{"formula": "Zr₅Sb₃S", "sg": "No. 162", "case": "neutral S vacancy, 54-atom cell, from the pure elements", "xc": "vdW-DF-C09", "remark": "doubtful: it includes the strain energy of another functional's geometry", "E_f [eV]": 3.09}
{"formula": "Ca₃Au₈Sn₃", "sg": "No. 2", "case": "neutral Au vacancy (10-fold site), 28-atom cell", "xc": "vdW-DF2", "D(E) averaged from about 0.4 eV below to about 0.4 eV above EF [states/eV per atom]": 0.397}
{"formula": "Mg₂IrSi₂", "sg": "No. 127", "case": "(100) surface, 6.2 Å film", "xc": "r²SCAN+SOC", "workfunction [eV]": 3.53}
{"formula": "6H-perovskite Ba₃CaRu₂O₉", "case": "Mo dopant on a Ru site, 1 in 4", "xc": "PBEsol", "remark": "not the ground state", "substitution energy [eV]": -4.21}
{"formula": "FePt₅", "sg": "No. 189", "xc": "PBEsol", "D(E) averaged from about 0.4 eV below to about 0.4 eV above EF [states/eV per atom]": 1.099, "spin polarization ratio near the Fermi energy [%]": -5.73, "highest spin moment of any atom [μB]": 3.267}
{"formula": "Sr₃Fe₂GaO₉", "sg": "No. 164", "case": "neutral O vacancy (next to 2 Fe), 45-atom cell", "xc": "r²SCAN+rVV10", "D(E) averaged from about 0.4 eV below to about 0.4 eV above EF [states/eV per atom]": 0.114, "spin polarization ratio near the Fermi energy [%]": 85.01, "total spin magnetic moment of the cell [μB]": 23, "highest spin moment of any atom [μB]": 3.162}
{"formula": "Sc₂TaNbO₈", "sg": "No. 8", "xc": "r2SCAN", "ΔHf [eV per atom]": -3.43}
{"formula": "Hf₃Ta₂NbN₆", "sg": "No. 156", "case": "C dopant on a N site (site 4 of 6), 1 in 24", "xc": "PBEsol", "substitution energy [eV]": 1.48}